{"compound": "NbZrSnBaO₆", "space_group": "F4̄3m", "method": "PBEsol", "density [g/cm³]": 6.468, "mean distance to the nearest neighbour [Å]": 2.193, "lattice constant a [Å]": 8.196, "mean distance from the Sn site to its 12 nearest neighbours [Å]": 2.898}